Formula & Symmetry & System & Theory & Remark & Result \\
\hline
Sn2Co3PtSi2 & Pm & - & r2SCAN & - & density of electronic states g(E) within roughly 0.2 eV on either side of the Fermi level 0.541 states/eV per atom \\
SnGeTe2 & Pmn21 & -2.25% biaxial strain in the (010) plane, other dimensions held & rVV10 & doubtful & density of electronic states g(E) within roughly 0.2 eV on either side of the Fermi level 0.061 states/eV per atom \\
SnGaCa2 & Amm2 & - & r2SCAN & - & density of electronic states g(E) within roughly 0.2 eV on either side of the Fermi level 0.269 states/eV per atom; mean Fermi speed 4.954 10⁵ m/s \\
titanium aluminide (TiAl) & P4/nmm & -0.5% uniaxial strain along [100] & LDA & - & density of electronic states g(E) within roughly 0.2 eV on either side of the Fermi level 0.956 states/eV per atom; mean Fermi speed 2.490 10⁵ m/s \\
AuOsYLu & F-43m & - & r2SCAN & - & density of electronic states g(E) within roughly 0.2 eV on either side of the Fermi level 0.483 states/eV per atom; mean Fermi speed 6.975 10⁵ m/s \\
D022 tantalum trialuminide & - & - & revPBE & - & density of electronic states g(E) within roughly 0.2 eV on either side of the Fermi level 0.154 states/eV per atom; mean Fermi speed 3.502 10⁵ m/s \\
Cd2RuLi & Fm-3m & on the lattice of LiRuGa2 & RPBE & - & density of electronic states g(E) within roughly 0.2 eV on either side of the Fermi level 0.427 states/eV per atom; mean Fermi speed 5.637 10⁵ m/s \\
Pd2Co2Fe3 & R3m & -1.2% uniaxial strain along [0001] & LDA & - & density of electronic states g(E) within roughly 0.2 eV on either side of the Fermi level 1.463 states/eV per atom; spin polarisation of the electronic states near the Fermi level -20.78 %; largest on-site spin moment 2.478 Bohr magnetons; strain energy Es 1.669 meV atom⁻¹; uniaxial normal stress (compression negative) -3.716 GPa \\
Ni5PtFe2 & P4/mmm & - & PBEsol & - & density of electronic states g(E) within roughly 0.2 eV on either side of the Fermi level 0.759 states/eV per atom; spin polarisation of the electronic states near the Fermi level -59.70 %; largest on-site spin moment 2.958 Bohr magnetons \\
Ti2ZrHfSi4 & Pmmm & - & PW91 & - & density of electronic states g(E) within roughly 0.2 eV on either side of the Fermi level 0.523 states/eV per atom \\
CaSe3 & Pmm2 & - & r2SCAN & doubtful & density of electronic states g(E) within roughly 0.2 eV on either side of the Fermi level 0.158 states/eV per atom \\
AgAu & Pm & - & PBE & - & density of electronic states g(E) within roughly 0.2 eV on either side of the Fermi level 0.256 states/eV per atom \\